Calculated properties

| compound | case | method | remark | result |
|---|---|---|---|---|
| production of OH⁻ plus InF(OH) by dissociative attachment of a free electron to vapor-phase InF(OH)$_{2}$ | - | CCSD(T)//ωB97X-D3(BJ) | not checked against measurements | thermochemical threshold at 0 K 1.78 eV |
| aqueous cleavage of the Si-Cl bond of Si(SiH3)3-Cl (a cluster model of silicon after a halogen's etch) by water (helped by F⁻) | 3 additional explicit water molecules, 1 M etchant, direct pathway without adduct formation | ωB97M-V/SMD//B3LYP-D4 | this method missed its lab check; the change with temperature is unreliable; rough, as its top isn't a saddle | effective activation Gibbs energy at 80 °C (maximum rise above the lowest preceding minimum, reactants and off-path minima included) 63.3 kJ/mol; log₁₀(k$_{TST}$/s⁻¹) per bond (80 °C, [etchant] = 1 M) 3.5 |
| a-InGaZnO$_{4}$ model prepared by cooling at 3 K/ps | O atom (bonded to 3 In and 1 Zn; 3.39 Å from the defect) at an O vacancy holding two H (charge 0; as two H on metals; the missing O was bonded to 1 In, 1 Ga and 2 Zn; nearest metals Ga at 1.9 Å, Zn at 2.2 Å, In at 2.4 Å, Zn at 2.5 Å and Ga at 3.5 Å) | DFT-r2SCAN | such values missed their lab check; a learned potential made the glass | ¹⁷O C_Q 2.36 MHz; η$_{Q}$ 0.84 |
| isolated system of one neutral cadmium atom and one neutral bismuth atom | lowest electronic state found, classical scattering, repulsive part of the potential, Cd projectile on a stationary Bi target, lab-frame energy | scalar-relativistic r2SCAN | not checked against measurements | S$_{n}$(E = 154 eV) 412 eV Å²; S$_{n}$(E = 461 eV) 820 eV Å²; S$_{n}$(E = 1538 eV) 1580 eV Å²; S$_{n}$(E = 4614 eV) 2660 eV Å² |